{"formula": "CsAuTe2Se", "sg": "C2/c, no. 15", "case": "(110) facet, thickness t = 11.6 Å", "xc": "HSE06", "ionization potential [eV]": 4.33}
{"formula": "La3PSe2", "sg": "Immm", "case": "(001) surface, 12.8 Å film", "xc": "r2SCAN", "density of states within about 0.2 eV of the Fermi level [states/eV per atom]": 0.479}
{"formula": "chalcopyrite AgAlS2", "case": "B incorporated on the Al sublattice, on 1 of 10 sublattice sites", "xc": "r2SCAN+D3(BJ)-ATM", "substitution energy [eV]": 2.46}
{"formula": "full-Heusler Co2FeAl", "case": "Ru incorporated on the Co sublattice, doped with 25% ruthenium", "xc": "WC", "density of states within about 0.4 eV of the Fermi level [states/eV per atom]": 0.473, "spin polarisation near the Fermi level [%]": 10.67, "net spin moment of the cell [μB]": 9.125, "largest spin moment on one atom [μB]": 2.733}
{"formula": "Sc3Rh", "sg": "Pnma, no. 62", "case": "(001) facet, thickness t = 9.0 Å", "xc": "PET-OMat-S (machine-learned potential)", "surface energy [J/m2]": 1.29}
{"formula": "Mg4PtCu", "sg": "I422", "case": "(100) surface, 12.8 Å film", "xc": "HSE06", "remark": "doubtful: it includes the strain energy of another functional's geometry", "surface energy [J/m2]": 1.14}
{"formula": "TiV2NiSi2", "sg": "R-3m, no. 166", "case": "neutral Ti-site vacancy, pure-element reservoirs, 24-atom supercell", "xc": "optB88-vdW", "remark": "doubtful: it includes the strain energy of another functional's geometry", "formation energy [eV]": 3.59}
{"formula": "Gd3GaO", "sg": "C222, no. 21", "xc": "r2SCAN", "density of states within about 0.4 eV of the Fermi level [states/eV per atom]": 0.538, "largest spin moment on one atom [μB]": 7.091}
{"formula": "AgAs2", "sg": "P21/c, no. 14", "xc": "r2SCAN", "calculated smallest direct gap [eV]": 0.819}
{"formula": "MgTb", "sg": "Pm-3m", "xc": "r2SCAN", "magnetic moment [μB/atom]": 3.32}
{"formula": "AlB2-type YB2", "case": "(10-11) facet, thickness t = 15.9 Å", "xc": "r2SCAN", "work function [eV]": 3.21}
{"formula": "RbGaBr6", "sg": "P1, no. 1", "case": "Te incorporated on the Br sublattice (site 3 of 6), on 1 of 18 sublattice sites", "xc": "r2SCAN", "remark": "doubtful: it includes the strain energy of another functional's geometry", "substitution energy [eV]": 2.44}